Simulation summary

With LAK + Boltzmann transport, we obtain for PdSi (010) face, MnP-type, carrying 8.0 deposited oxygen atoms per square nanometre, put down at random and annealed (mean over 2 configurations, 137 Å² surface unit cell) (remark: the same calculation in r2SCAN missed its lab check on pure metals) a diffuseness 1 - p of electron scattering (share of drift momentum lost, 0 if specular) of 0.887, an added resistivity times thickness per surface of a thick film (averaged over current directions) of 20.08 μΩ cm nm, an added resistivity times thickness per surface of a thick film (current along [100]) of 15.03 μΩ cm nm and an added resistivity times thickness per surface of a thick film (current along [001]) of 25.14 μΩ cm nm.
With LAK + Boltzmann transport, we obtain for Al-terminated CsCl-type NiAl(100) roughened by a half-monolayer strip of its own atoms between two straight steps (terrace width of about 14.3 Å, 82 Å² surface unit cell) (remark: the same calculation in r2SCAN missed its lab check on pure metals) a diffuseness 1 - p of electron scattering (share of drift momentum lost, 0 if specular) of 0.508, an added resistivity times thickness per surface of a thick film (averaged over current directions) of 5.73 μΩ cm nm, an added resistivity times thickness per surface of a thick film (current along [010], parallel to the steps) of 4.62 μΩ cm nm and an added resistivity times thickness per surface of a thick film (current along [001], across the steps) of 6.83 μΩ cm nm.
With LAK + Boltzmann transport, we obtain for hcp Ru(0001) with one surface Ru vacancy per cell (surface area per cell: 101 Å²) (remark: the same calculation in r2SCAN missed its lab check) a diffuseness 1 - p of electron scattering (share of drift momentum lost, 0 if specular) of 0.528, an added resistivity times thickness per surface of a thick film of 3.79 μΩ cm nm, a diffuse-scattering cross-section per defect of 49.9 Å² and a rise in resistivity times thickness over the clean surface's, scaled to one defect per nm² of 3.58 μΩ cm nm.
With r²SCAN + Boltzmann transport, we obtain for step-free, uncovered RuAl(110) surface (CsCl prototype) (smallest surface unit cell) (remark: this method missed its lab check on pure metals) a diffuseness 1 - p of electron scattering (share of drift momentum lost, 0 if specular) of 0.417, an added resistivity times thickness per surface of a thick film (averaged over current directions) of 4.55 μΩ cm nm, an added resistivity times thickness per surface of a thick film (current along [001]) of 0.53 μΩ cm nm, an added resistivity times thickness per surface of a thick film (current along [1-10]) of 8.55 μΩ cm nm, a diffuseness 1 - p of electron scattering (share of drift momentum lost, 0 if specular) (before relaxation) of 0.420 and an added resistivity times thickness per surface of a thick film (if it were fully diffuse) of 10.91 μΩ cm nm.